First-principles data

isolated slab with 6 metal-atom layers built from bulk antipolar Pbca ZrO2 in the (001) orientation, planes indexed in a 10.1 × 5.3 × 5.1 Å lattice, strained by +1.5% along both in-plane axes, bare surfaces by r²SCAN on r²SCAN+rVV10 geometries (remark: not checked against measurements; it may have no barrier to the lower form; only metastable) => surface energy (mean of both faces, relative to the equally strained crystal) 1.70 J/m², energy relative to the bulk monoclinic (P21/c) phase without strain 539.2 meV per cation, magnitude of the difference between its faces' vacuum levels 0.00 eV
Ti5Si3 (pentatitanium trisilicide) (P6_3/mcm, No. 193), Ga diffusing by the vacancy mechanism, at a Ti lattice site with a paired Ti vacancy, rich limits bounded by the pure elements or by spontaneously forming vacancies, no competing compounds included by PBEsol on r²SCAN geometries (remark: the same calculation in r2SCAN missed its lab check; an upper bound; diffusion in real samples may be far faster) => activation energy of diffusion with equilibrium vacancies (Ti-rich) 5.23 eV, activation energy of diffusion with equilibrium vacancies (Si-rich) 3.89 eV
bare Pt(111) substrate, ordered monolayer of the phosphonic acid C2H7O3P (R-PO(OH)2 → RPO3H* + ½ H2, R = ethyl), Γ = 4.28 molecules nm⁻², 2/cell by rev-vdW-DF2 (remark: not checked against measurements) => reaction energy per molecule (from the uncoated surface and the gas, negative if favourable) -0.94 eV, reaction energy per area (from the uncoated surface and the gas, negative if favourable) -4.0 eV/nm², work function of the uncoated surface 5.99 eV
H:Si0.5Ge0.5(100)-2×1 (two H per dimer, one on each atom), reaction Si-H* + Ti(NMe2)4 → Si-Ti(NMe2)3* + HNMe2 (ligand exchange on a hydrogen-ended surface), 1.22 nm² surface cell by HSE06-D3(BJ)//r²SCAN+rVV10 (remark: not checked against measurements; one random arrangement of the alloy) => adsorption energy before reaction (negative if bound) -0.79 eV, reaction energy (from the separated reactants to the separated products) -0.41 eV, reaction energy (from the separated reactants to the adsorbed products, before desorption) -0.51 eV, desorption energy of the gaseous product 0.10 eV